Calculated properties

DFT-PBEsol run on high-pressure clinoenstatite (MgSiO3) (C2/c), +2% (100) biaxial strain, out-of-plane dimension fixed (remark: doubtful) finished: hole effective mass mh* harmonically averaged over directions = 2.680 m0
DFT-PBEsol run on Al3GaBP5 (Cm), +1% uniaxial strain along [001] finished: CBM effective mass = 0.33 m0
DFT (LDA) run on XeC2O4F2 (C2/m), at a pressure of 1.5 GPa finished: theoretical band gap Eg = 2.9 eV
DFT-PBEsol run on Cu4Lu (I4/m) finished: heat of formation = -0.1 eV/atom
SCAN+rVV10 run on W3SnS7Te (P3m1) finished: cell volume per atom = 20 Å^3/atom
DFT-PBEsol run on Pt2MnZr (Pmmm) (remark: not the ground state) finished: unit-cell parameter a = 3.919 Å, lattice parameter b = 3.963 Å, cell length c = 3.973 Å, volumetric mass density = 14.44 g cm⁻³, average nearest-neighbor distance = 2.787 Å, min. Zr–1NN distance = 2.787 Å
RPA@PBEsol run on CuCo4W (F-43m) (remark: doubtful: it includes the strain energy of another functional's geometry) finished: heat of formation = 0.2 eV/atom
DFT-r2SCAN run on Fe2SrO4 (Imma) (remark: doubtful) finished: hole effective mass mh* harmonically averaged over directions = 0.803 m0
PET-MAD-S 1.6 (machine-learned potential) run on In3GaAlSb5 (Imm2) finished: cell volume per atom = 33 Å^3/atom
PET-OMAD-S (machine-learned potential) run on CaMgPd2Si2 (P-3m1), +1% uniaxial strain along [11-20], other dimensions held finished: strain energy = 1.124 meV per atom, uniaxial stress σ (positive in tension) = 2.006 GPa
DFT (LDA) run on InAgIrMg (P-43m) finished: theoretical band gap Eg = 0.0 eV
DFT-PBEsol run on CdZrMg (P4/nmm) finished: B0 = 67 GPa